* C15 LaRu2 [Fd-3m], compare: mixture: LDA against the same mixture relaxed again energy in LDA above the mixture of its competing phases 13 meV per atom
* BaSn3 [P63/mmc], (30-31) surface: r2SCAN meta-GGA surface energy 0.42 J/m2
* HgIn2Se3 [P3m1]: HSE06 hybrid DFT calculated band gap 0.00 eV
* 2H-CdI2(0001) slab, against: CdTe: HSE06, as a correction to r²SCAN+rVV10 ionisation energy by HSE06 6.90 eV, electron affinity by HSE06 3.61 eV
* Ag1 O6 Ta1 W1 [#146]: r²SCAN+rVV10 density 8.24 g/cm³, energy above competing phases 28 meV/atom, cohesive energy 6.39 eV/atom
* Cu1 Sb4 Y2 [#115]: r²SCAN+rVV10 net magnetic moment 0.00 μB/atom
* C1 Mg1 Sc3(111) slab [#221]: r2SCAN meta-GGA work function 3.84 eV
* ordered PtSe0.5S0.5 [#115]: HSE06 hybrid DFT calculated least direct gap 1.47 eV
* Mg6GaGe2 [P-62m], (11-21) surface: r2SCAN meta-GGA surface energy 0.79 J/m2
* KSmSe2 [R-3m], (10-14) surface: r²SCAN+rVV10 (remark: 4f levels left out) ionization energy 4.93 eV
* C4 Fe1 Lu2 [#72]: r²SCAN+rVV10 largest atomic moment 0.46 μB, magnetisation 0.00 T, size of the spin polarisation at Fermi level 0.00 %, lead of parallel spins over the best other order -6 meV per magnetic atom
* TaZn3 [Pm-3m], (111) surface: r2SCAN meta-GGA adsorption energy of H by r2SCAN -0.69 eV, adsorption energy of OH by r2SCAN -1.628 eV, adsorption energy of H less that of OH by r2SCAN 0.94 eV
* Al1 Cu7(111) slab [#225]: the study of adsorption in HSE06+D4 (starting from r²SCAN's structures) adsorption energy of S by HSE06+D4 -1.40 eV
* Cu1 Li1 Sb1(111) slab [#216]: the study of adsorption in HSE06 (starting from r²SCAN's structures) (remark: on one of two sides that nearly tie) adsorption energy of H by HSE06 -0.32 eV
* Ag1 In1 S4 Sn1 [#74]: DD-r²SCANH with spin-orbit coupling calculated band gap 1.65 eV
* C1 Hf1 Nb1 [#31]: r2SCAN meta-GGA net magnetic moment 0.00 μB/atom